{"compound": "MoReTe₄", "space_group": "P6̄m2, No. 187", "method": "r2SCAN+rVV10", "average DOS within approximately ±0.2 eV of the Fermi level [states/eV per atom]": 0.629}
{"compound": "ZrCl4", "space_group": "P2/c", "system": "at 1.5 GPa", "method": "GW (G0W0 from PBE)", "calculated minimum direct band gap [eV]": 5.606}
{"compound": "La₃GdPt₄Bi₄", "space_group": "P4̄3m, No. 215", "system": "+0.75% uniaxial strain along [001]", "method": "DFT (PBE)", "total magnetic moment per atom [μB/atom]": 0.58}
{"compound": "In3GaTe2Se2", "space_group": "C2", "system": "-2.4% uniaxial strain along [001]", "method": "DFT (PBEsol)", "average volume per atom [Å³ per atom]": 27.6}
{"compound": "HfGeO₄", "space_group": "R3̄m, No. 166", "method": "DFT (PBEsol)", "calculated E_gap [eV]": 1.60}
{"compound": "Ga₆AlP₂As₅", "space_group": "Cm, No. 8", "method": "GFN1-xTB (tight binding)", "average volume per atom [Å³ per atom]": 23.2}
{"compound": "Y2GeSiO7", "space_group": "Pm", "system": "-1% biaxial strain in the (001) plane", "method": "HSE06@PBE", "calculated minimum direct band gap [eV]": 6.029}
{"compound": "ordered Cd₀.₇₅Zn₀.₂₅Te", "space_group": "Cm, No. 8", "system": "-1.5% biaxial strain in the (001) plane", "method": "DFT (r2SCAN)", "distance from Cd to its farthest first-shell neighbor [Å]": 2.849, "lattice strain perpendicular to the (001) planes [%]": 1.587}
{"compound": "Sc₂InN₃", "space_group": "P3̄m1, No. 164", "system": "at 4.5 GPa", "method": "revPBE", "harmonic average of the effective mass of holes over crystal directions [m_0]": 0.420}
{"compound": "Ni2In-type Mn₂Sn", "space_group": "P6₃/mmc, No. 194", "method": "DFT (LDA)", "spin polarization near the Fermi level [%]": -31.57, "largest local magnetic moment (spin contribution) [μB]": 2.574}
{"compound": "CuGaSn2O6", "space_group": "R3", "method": "DFT (PBEsol)", "remark": "doubtful", "average DOS within approximately ±0.2 eV of the Fermi level [states/eV per atom]": 0.165}
{"compound": "Ca₂PbSn₅", "space_group": "Pmmm, No. 47", "method": "DFT (r2SCAN)", "calculated E_gap [eV]": 0.00}